Calculated properties

[DFT (r2SCAN)] La₂CoIrO₆ (P2₁/c), V_O⁰ center, O-rich: formation energy = 3.81 eV